Formula	Symmetry	Theory	me* along b [mₑ]	Electron mass 3° off the a-axis [mₑ]
C11H15NO4	P21	r²SCAN+rVV10	7.6	11